Simulation summary

Within r²SCAN+rVV10, iron cluster (n = 2) on a monolayer MoS2 support (unreacted adsorbed state) (remark: this method missed its lab check; rests on an intact structure that is metastable against reacting with the surface) is found to have an energy of the heaped or upright form less the flat-lying form of 0.52 eV.